DFT results

According to DFT (r2SCAN), orthorhombic Ti$_{2}$SiO$_{6}$ (Pnma) has a volume of 10.9 Å³ per atom. At the DFT (r2SCAN) level, the (310) face of tetragonal Pt$_{4}$PdMn$_{5}$ (P4/m) shows a work function of 4.39 eV. At the DFT (r2SCAN) level, Sc2Ti7Mo3N15 (Cmc21) (no spin) shows a volume of 10.5 Å³ per atom. At the r2SCAN+U level, monoclinic FeMnCu$_{4}$O$_{6}$ (Cm) shows a bulk modulus of 124 GPa. At the r2SCAN+U level, hexagonal Re$_{3}$FeO$_{12}$ (P6$_{3}$/m) shows a volume of 20.5 Å³ per atom. According to r2SCAN+rVV10, triclinic WIrO$_{5}$ (P-1) has a formation energy of -1.64 eV per atom. At the DFT (r2SCAN) level, cubic Cs$_{2}$SiF$_{6}$ (Fm-3m) shows a magnetic moment of 0.00 μB per atom. At the DFT (r2SCAN) level, triclinic Al$_{3}$MnGe (P1) (remark: the magnetic order is undecided) shows a magnetic moment of 0.14 μB per atom. At the DFT (r2SCAN) level, LaV3SiBi (Amm2) shows a magnetic moment of 0.12 μB per atom. At the r2SCAN+rVV10 level, hexagonal NiHfAs$_{2}$ (P-6m2) shows a density of 9.58 g/cm³, a cohesive energy of 5.16 eV/atom and a states at Fermi level of 0.468 per eV per atom. At the r2SCAN+U+rVV10 level, orthorhombic Ti$_{2}$BiO$_{5}$ (Pbam) shows a formation energy of -2.69 eV per atom. At the hybrid DFT (HSE06) level, triclinic WSc$_{3}$O$_{6}$ (P-1) shows a largest atomic moment of 0.65 μB and a magnetisation of 0.00 T.